Calculated properties

r2SCAN predicts that SrF2 [Fm-3m] (fluorite-type structure, in tension along [100], other stresses relaxed) (remark: past the first instability in r2SCAN) has a lateral strain ε$_{lat}$ parallel to [010] at 47.5% axial extension of -1.7 %, a lateral strain ε$_{lat}$ parallel to [010] at 50% axial extension of -1.1 %, a lateral strain ε$_{lat}$ parallel to [010] at 52.5% axial extension of -0.5 %, a lateral strain ε$_{lat}$ parallel to [010] at 55% axial extension of 0.2 %, a lateral strain ε$_{lat}$ parallel to [010] at 57.5% axial extension of 0.9 % and a lateral strain ε$_{lat}$ parallel to [010] at 60% axial extension of 1.7 %. r2SCAN+rVV10 gives a RuAl(110)/Pca2_1-Hf$_{0.5}$Zr$_{0.5}$O$_2$(001)/RuAl(110) heterostructure under short-circuit boundary conditions (8 cation planes thick, ordered alloy, CsCl-type RuAl strained to fit the film, abrupt single-domain model, polarization counted from cubic fluorite, with 1/2 N added for each outermost cation at its top interface, polarized away from the top interface, at the interface that the polarization points away from) (remark: not checked against measurements) a density of atomic contacts across the interface between film-side Zr and electrode-side Al of 5.0 per nm², a shortest distance from a film zirconium atom to an electrode aluminum atom of 2.98 Å, an average contact length d$_{avg}$ from zirconium in the film to aluminum in the electrode of 3.24 Å, a density of atomic contacts across the interface between film-side Hf and electrode-side Ru of 6.3 per nm², a shortest distance from a film hafnium atom to an electrode ruthenium atom of 2.99 Å and an average contact length d$_{avg}$ from hafnium in the film to ruthenium in the electrode of 3.39 Å.